Simulation summary

Within r²SCAN, an oxygen divacancy (VO–VO) in cubic yttria (Ia-3, #206) (charge 0) (remark: such values missed their lab check, which had only other elements) is found to have an initial-state Y 3d binding-energy shift from the perfect crystal (one atom 1.7 Å from the defect's centre) of 0.00 eV, an initial-state Y 3d binding-energy shift from the perfect crystal (mean over 2 atoms 3.0 Å from the defect's centre, the lower in value of 2 sorts there) of -0.07 eV, an initial-state Y 3d binding-energy shift from the perfect crystal (mean over 2 atoms 3.0 Å from the defect's centre, the higher in value of 2 sorts there) of 0.06 eV, an initial-state Y 3d binding-energy shift from the perfect crystal (mean over 2 atoms 3.8 Å from the defect's centre) of -0.05 eV and an initial-state Y 3d binding-energy shift from the perfect crystal (one atom 5.4 Å from the defect's centre) of -0.06 eV.